Computed values

Task: estimate the PBEsol result for the band of the antisymmetric N-C stretch of CH3 bonded to N (mixed with the rock of CH3 bonded to N; the lower in wavenumber of 2 such; one mode per cell) at the reacting site after the step O-H* + HfCp(NMe2)3 → O-Hf(C5H5)(NMe2)2* + HNMe2 on OH-terminated α-cristobalite SiO2(101) with 4.9 single Si-OH groups per nm² (lateral cell size 1.6 nm²) (remark: not checked against measurements; the product may have lower forms).
Answer: IR intensity per cell from the dynamic dipole normal to the surface 0.4 km/mol